Simulation summary

| crystal | symmetry | method | energy of mixing ΔE_mix (reference states: SnGeO4 and SnSiO4, both in space group Cmmm) [meV per atom] |
|---|---|---|---|
| Sn2SiGeO8 | Cmmm | MACE-MPA-0 (machine-learned potential) | -1.243 |